At the r²SCAN+rVV10//rev-vdW-DF2 level, the reaction Mo(N(CH3)2)* + H* → Mo* + HN(CH3)2* on Mo(321) (remark: the same calculation in rev-vdW-DF2 missed its lab check; the saddle is only one stage's, and another may be higher; the barrier may be too low, as DFT didn't follow the whole path; DFT didn't follow the whole path) shows an energy barrier measured from the isolated adsorbed reactants of 1.65 eV.
At the PBE0-D3(BJ)//ωB97X-D3(BJ) level, dissociative ionization of gaseous GaCl<sub>2</sub>(NH<sub>2</sub>) into GaCl(NH<sub>2</sub>) + Cl⁺ + 2 e⁻ by electron impact (remark: not checked against measurements) shows a minimum energy thermochemically required for the reaction at 0 K of 17.26 eV.
According to HSE06 ΔSCF on r²SCAN geometries, an O atom (neighbours In at 2.05 Å (which has 4 O), In at 2.07 Å (6 O), In at 2.10 Å (5 O); 2.6 Å from the defect) at an O vacancy (charge 0; the missing O was bonded to 1 In, 1 Ga and 1 Zn; nearest metals Ga at 1.5 Å, Zn at 1.6 Å, In at 2.1 Å, In at 3.2 Å and In at 3.4 Å) in amorphous oxide with a metal composition of In:Ga:Zn = 4:2:3 (remark: not checked against measurements; a learned potential made the glass) has an E<sub>B</sub>(O 1s) − ⟨E<sub>B</sub>(O 1s, defect-free film)⟩ of -0.03 eV.
According to HISS, a Ge dangling bond (backed by three Si) with added H near the interface of SiO2 on relaxed Si0.75Ge0.25(001) (0.6 Å into the Si0.75Ge0.25 from interface 2) (remark: one site in one model; a lower structure may be missing; the same calculation in HSE06 missed its lab check) has a binding energy with respect to atomic H (positive = exothermic binding), q = 0 → 0 of 3.22 eV, an E<sub>b</sub> vs. free H atom (E<sub>F</sub> = E<sub>V</sub> of Si<sub>0.75</sub>Ge<sub>0.25</sub>, positive when bound) of 3.22 eV, a H binding energy E<sub>b</sub> (free-atom reference, positive if bound, E<sub>F</sub> at Si<sub>0.75</sub>Ge<sub>0.25</sub> midgap) of 3.22 eV and an energy released on binding a free H atom with the Fermi level at the bottom of the Si<sub>0.75</sub>Ge<sub>0.25</sub> conduction band of 2.98 eV.
At the transition-state theory on rev-vdW-DF2//r²SCAN+rVV10 level, the etch step (*O)2SiF2 + CF4(g) → (*O)SiF3 + *OCF3 (CF4 breaking the Si-O back bond) on a-SiO<sub>2</sub> with a surface fluorine concentration of 4.1 at./nm² (at the Si that starts bonded to F at 1.56, F at 1.58, O at 1.60 and O at 1.61 Å, whose 1.61 Å bond breaks, 1.45 nm² cell) (remark: r2SCAN+rVV10 missed its lab check on barriers; one patch of a glass that a learned potential made; one site of one small amorphous model; the surface is metastable, as it has a lower form) shows a common logarithm of the rate in s⁻¹ per empty site for crossing the barrier from the gas at 1 Torr and 25 °C of -46.0, a common logarithm of the rate in s⁻¹ per empty site for crossing the barrier from the gas at 1 Torr and 250 °C of -25.4, a common logarithm of the rate in s⁻¹ per empty site for crossing the barrier from the gas at 1 Torr and 600 °C of -14.2, a log₁₀ of the surface reaction rate constant k (s⁻¹) from the adsorbed state at 25 °C of -39.4, a log₁₀ of the surface reaction rate constant k (s⁻¹) from the adsorbed state at 250 °C of -17.5 and a log₁₀ of the surface reaction rate constant k (s⁻¹) from the adsorbed state at 600 °C of -5.8.
At the ωB97M-V//ωB97X-D3(BJ) level, gaseous Sb(OEt)2 (name: diethoxoantimony) shows a Sb 5p contribution to the orbital from which the electron is removed in vertical ionisation of 82 %, an O 2p contribution to the orbital from which the electron is removed in vertical ionisation of 13 % and a root-mean-square radius of the orbital emptied on vertical ionisation of 1.8 Å.
According to hybrid DFT (HSE06), an O vacancy decorated with H and F near the interface of amorphous HfO<sub>2</sub> on amorphous InGa<sub>3</sub>Zn<sub>2</sub>O<sub>8</sub> (0.2 Å into the amorphous HfO2 from interface 1) (remark: one site in one model; includes a wider rearrangement of the stack; a lower structure may be missing; not checked against measurements) has a binding energy (positive if bound) relative to a free H atom and a free F atom (charge +2 before and after) of 7.27 eV, a binding energy (positive if bound) relative to a free H atom and a free F atom (Fermi level at the VBM of amorphous InGa3Zn2O8) of 7.27 eV, a binding energy (positive if bound) relative to a free H atom and a free F atom (Fermi level at mid-gap of amorphous InGa3Zn2O8) of 7.27 eV and a binding energy (positive if bound) relative to a free H atom and a free F atom (Fermi level at the CBM of amorphous InGa3Zn2O8) of 7.27 eV.
According to DFT (r2SCAN), polar o-Hf<sub>0.5</sub>Zr<sub>0.5</sub>O<sub>2</sub> with 6.25% of the cations replaced by Ca and 3.12% of the O sites left vacant as compensation ((001) film at 0% biaxial strain, one quasi-random Hf15Zr15Ca2O62 cell, single domain, axis 1 the long one and 3 along the polarization as counted from fluorite) (remark: not checked against measurements) has an elastic stiffness constant C<sub>44</sub> of 83 GPa, an elastic stiffness constant C<sub>55</sub> of 73 GPa and an elastic stiffness constant C<sub>66</sub> of 104 GPa.
According to rev-vdW-DF2//r²SCAN+rVV10, initially bare bixbyite Y2O3(111), after adsorbing 6.2 HF per nm² (1.94 nm² cell) (remark: a rebuilt layer, which a real surface needn't reach) has a change in the vacuum level from the unmodified surface, with potentials aligned deep in the slab of -1.17 eV.
According to PBEsol on HSE06 geometries, As on Si's site next to a vacancy of C in 4H-SiC in P63mc (4H polytype, charge +2, spin 1/2, on the hexagonal site of C and the hexagonal site of Si, about C3v symmetry, nucleus: As with 3 C at 1.95 Å, part of the defect and with the most spin) (remark: the isotropic part lacks core polarization; in a test radical the isotropic part was over 25% off the all-electron value) has a ⁷⁵As isotropic hfcc of 1076 MHz and a ⁷⁵As anisotropic hyperfine constant b (A∥ = a + 2b) of 76.6 MHz.
At the ωB97X-D3(BJ) level, gaseous MoCl4(OiPr) (name: tetrachloro(isopropoxo)molybdenum) shows a Hirshfeld charge of the molybdenum atom of 0.71 e, a least positive chlorine partial atomic charge (Hirshfeld) of -0.23 e, a highest q<sub>Hirshfeld</sub> among the Cl atoms of -0.17 e, a total Hirshfeld charge of the OCH(CH₃)₂ fragment of 0.08 e, a Hirshfeld atomic spin population of molybdenum of 0.80 and a lowest Hirshfeld atomic spin density among the Cl atoms of 0.04.
At the HSE06 on r²SCAN geometries level, an ordered alloy formed by replacing 1 out of every 8 Si atoms with C in Si in Fd-3m, #227 (neutral Si7C cell of symmetry P-43m, in tension along [111], other stresses relaxed) (remark: on a coarse k-mesh that may miss the band edges) shows an E<sub>LUMO</sub> − E<sub>HOMO</sub> at the r²SCAN σ<sub>max</sub> (0 in case of carrier doping by the impurity) of 0.00 eV.
At the optB88-vdW on rev-vdW-DF2 geometries level, an ordered monolayer of the thiol C6H6S (R-SH → RS* + ½ H2, R = phenyl) on W(110) (clean surface) (4.04 molecules per nm², 2 per cell) (remark: not checked against measurements) shows a per-molecule reaction energy ΔE<sub>r</sub> (from the uncoated surface and gaseous reactant, ΔE<sub>r</sub> < 0 favorable) of -2.71 eV.
At the DFT (r2SCAN) level, an O atom (bonded to 2 In and 2 Ga; 2.59 Å from the defect) at an O vacancy holding two H (charge 0; as two H on metals; the missing O was bonded to 2 In and 1 Zn; nearest metals In at 2.0 Å, Zn at 2.1 Å, In at 2.1 Å, Zn at 3.6 Å and Zn at 3.6 Å) in amorphous InGaZnO4 of low density (5.53 g/cm³) (remark: such values missed their lab check; a learned potential made the glass) shows an electric quadrupole coupling constant C_Q of the O-17 nucleus of -2.68 MHz and an electric field gradient asymmetry parameter of 0.88.
At the rev-vdW-DF2 level, H loss from CHNH* to give CNH* and H* on the N-terminated (10-11) facet of epsilon-TaN shows a TS C···H distance (bond cleavage) of 1.85 Å, an imaginary frequency of the transition state (magnitude, rigid slab) of 948 cm-1, a Bader charge on the adsorbate in the transition state (net) of -1.42 e and a zero-point energy correction to the forward activation energy of -0.19 eV.
According to r²SCAN+rVV10, 2-atom gold cluster on an unsupported MoS<sub>2</sub> monolayer with one out of 16 upper-layer S atoms missing (unreacted with the surface) (remark: this method missed its lab check; only one of the forms has an atom in the vacancy) has an energy of the heaped or upright form less the flat-lying form of -2.01 eV.
According to transition-state theory on optB88-vdW//r²SCAN+rVV10, the reaction Mo(cht)(CO)3 → Mo(cht)(CO)2* + CO (Mo(cht)(CO)3 = tricarbonyl(cycloheptatriene)molybdenum) on amorphous MoO3 with 4.1 OH per nm² (a model of molybdenum's native oxide) (1.46 nm² cell, gas at 10 Pa) (remark: r2SCAN+rVV10 missed its lab check on sticking probabilities; an upper limit; from a constrained structure, not a true saddle; one patch of a glass that a learned potential made; with estimated vibrations) has a log10 of the fraction of impinging molecules that react at 250 °C of -1.3.
According to transition-state theory on rev-vdW-DF2//r²SCAN+rVV10, (cyclopentadienyl)trimethoxohafnium adsorbed on bare (0001) face of cobalt (0.84 nm² cell) (remark: this method missed its lab check on desorption; crowded by its periodic images) has an Arrhenius activation energy of molecular desorption at 250 °C of 1.45 eV, a common logarithm of k<sub>des</sub> in s⁻¹ for the molecularly adsorbed species leaving intact at 150 °C of 3.9, a common logarithm of k<sub>des</sub> in s⁻¹ for the molecularly adsorbed species leaving intact at 250 °C of 7.3, a common logarithm of k<sub>des</sub> in s⁻¹ for the molecularly adsorbed species leaving intact at 350 °C of 9.5 and a common logarithm of k<sub>des</sub> in s⁻¹ for the molecularly adsorbed species leaving intact at 450 °C of 11.1.
According to DFT (r2SCAN), Zn diffusion by exchange with a vacancy in NZr in Fm-3m, #225 (on N's site, paired with a vacancy of N) (remark: not checked against measurements) has a solute–vacancy binding enthalpy at 0 K (positive when the pair is bound) of 0.17 eV.
According to DFT (r2SCAN), an O atom (bonded to 4 In; 3.07 Å from the defect) at interstitial H (charge -1; as H on metal; nearest metals In at 1.9 Å, In at 2.0 Å, In at 2.2 Å, In at 3.2 Å and Zn at 3.3 Å) in amorphous InZnO_x (In/Zn = 5/1) (remark: such values missed their lab check; a learned potential made the glass; usually not the lowest form at this charge) has an electric quadrupole coupling constant C_Q of the O-17 nucleus of 3.25 MHz and an electric field gradient asymmetry parameter of 0.58.
At the DFT (r2SCAN) level, substitutional V on the Ta site at a stacking fault on the (0001) plane in Si<sub>2</sub>Ta in P6<sub>2</sub>22, #180 (with a shift of 1/6[2-1-10]) shows a Bader charge of V at the site nearest the fault plane of 0.92 e, a distance between vanadium and its closest atom, for V on the site nearest the fault plane of 2.573 Å, a Bader charge on V in the bulk-like region far from the fault of 0.94 e, a distance between V and its closest neighboring atom, far from the fault of 2.542 Å and a V<sub>rel</sub> (far from the fault) of -4.8 Å^3.
At the PW6B95-D3(BJ)//ωB97X-D3(BJ) level, the reaction MoI<sub>4</sub>(g) + SiH<sub>4</sub>(g) → Mo(SiH<sub>3</sub>)I<sub>3</sub>(g) + HI(g) (remark: not checked against measurements) shows a Δ<sub>r</sub>H(298 K) of 105.5 kJ mol⁻¹.
At the transition-state theory with Eckart tunneling on PBE0-D3(BJ)//ωB97X-D3(BJ) level, the gas-phase reaction Si(CH3)3(NHSi(CH3)3) + cyclo[OSiH2OSiH2OSiH2] → Si(CH3)3(NHSiH2OSiH2OSiH2OSi(CH3)3) (second reactant: a molecular model of a siloxane ring of three Si; surface modeled: silica) (remark: not checked against measurements) shows a log10(k<sub>∞</sub>/cm³ molecule⁻¹ s⁻¹) at 100 °C of -32.0, a log10(k<sub>∞</sub>/cm³ molecule⁻¹ s⁻¹) at 200 °C of -28.9, a log10(k<sub>∞</sub>/cm³ molecule⁻¹ s⁻¹) at 300 °C of -26.8 and a log10(k<sub>∞</sub>/cm³ molecule⁻¹ s⁻¹) at 400 °C of -25.3.
At the TASK level, oxygen interstitial near the heterointerface of an amorphous Al<sub>2</sub>O<sub>3</sub> film on amorphous InGa<sub>3</sub>Zn<sub>2</sub>O<sub>8</sub> (1.2 Å into the amorphous Al2O3 from interface 2, bonded to 1 Ga + 1 O + 1 Zn at charge +2, bonded to 2 Al + 1 Zn at charge -2) (remark: one site in one model; a metastable level in HSE06; includes a wider rearrangement of the stack; not converged with the cell's size; the same calculation in HSE06 missed its lab check) shows a thermodynamic transition level ε(-1/-2) relative to the valence band maximum of amorphous InGa<sub>3</sub>Zn<sub>2</sub>O<sub>8</sub> of 1.21 eV.
According to r²SCAN+rVV10, the reaction Ni(PF3)* + PF3(g) → Ni(PF3)2* at a top Ni atom (originally bonded to 5 Cl) on NiCl<sub>2</sub> surface with (10-14) orientation (1.44 nm² cell) (remark: not checked against measurements; another spin state is close in energy) has a ΔE<sub>uptake</sub> of the ligand of 0.29 eV.
According to r²SCAN+rVV10, originally adsorbate-free amorphous HfO<sub>2</sub> following an uptake of 5.0 HF per nm² (1.20 nm² cell) (remark: a rebuilt layer, which a real surface needn't reach; one patch of a glass that a learned potential made) has a mean Bader charge before modification of surface O bonded to 1 H of the added atoms of -1.29 e, a q_O from Bader analysis, averaged over surface O with 1 bonded added H, after modification of -1.29 e, an average initial length of the O–Hf back bonds left unbroken by the modification, for surface O atoms that bond to 1 added H of 2.044 Å and an avg. O-Hf back bond length, modified surface, intact bonds, surface O with 1 added H of 2.201 Å.
According to r²SCAN with HSE06 band edges, Er on the Ge site in GeSi₃ in P4̄m2 (ordered alloy) (remark: this method missed its lab check) has a highest stable charge q of 1 e and a minimum stable charge state of -1 e.
According to RPBE//rev-vdW-DF2, the reaction Sc(N(CH3)2)3(g) + 3 Al(C2H5)3(g) → Al3Sc(s) + 3 CH3NCH2(g) + 9 C2H4(g) + 6 H2(g) (remark: this method missed its lab check, putting depositions too far uphill) has a reaction energy without zero-point or thermal corrections of 9.23 eV, a ΔG at 200 °C with each gas at 1 bar of -1.13 eV, a ΔG at 300 °C with each gas at 1 bar of -2.93 eV and a ΔG at 400 °C with each gas at 1 bar of -4.72 eV.
At the DFT (r2SCAN) level, calcium and titanium co-doped AlN, hexagonal BN-like polymorph with planarity enforced, 4.17% and 4.17% of cation sites respectively (stress-free, one quasi-random Al44Ca2Ti2N48 cell) (remark: not checked against measurements) shows an a lattice parameter of 3.330 Å and a c-axis lattice parameter of 4.183 Å.
According to r²SCAN+rVV10//rev-vdW-DF2, a SiI<sub>3</sub> surface species on C54-TiSi<sub>2</sub>(131) with Si and Ti in the outermost layer (axis lengths a < b < c) (remark: the same calculation in rev-vdW-DF2 missed its lab check; some starts fell apart, so it may be short-lived) has an energy of formation from HI(g), SiH<sub>4</sub>(g) and H<sub>2</sub>(g) of -4.86 eV.
According to DFT (r2SCAN), an In atom (bonded to 6 O; 2.61 Å from the defect) at interstitial H (charge -1; as a hydroxyl; nearest metals Zn at 2.5 Å, In at 2.6 Å, In at 2.6 Å, In at 3.0 Å and In at 3.3 Å) in amorphous In-Ga-Zn oxide (In:Ga:Zn = 10:1:1) (remark: such values missed their lab check, which had only other elements; a learned potential made the glass; it may ionize in a larger cell; metals trap two of the electrons, and in HSE06 such forms are almost never as stable as charge +1) has a ¹¹⁵In NMR quadrupolar coupling parameter C_Q of -147 MHz and an electric field gradient asymmetry parameter of 0.72.
At the r²SCAN+rVV10 level, one Au atom on free-standing graphene with a single C vacancy under 2% biaxial tensile strain (where it lands) (remark: this method missed its lab check) shows an atom-to-midplane distance of the sheet of 1.37 Å.